Calculated properties

Task: estimate the r2SCAN result for Ca2IrC (space group P4/mmm, tetragonal).
Answer: DOS(EF) 0.44 per eV per atom

Q: What does r2SCAN give for Pd4Au4Zn (space group I4/mmm, tetragonal)?
A: The DOS(EF) is 0.34 per eV per atom.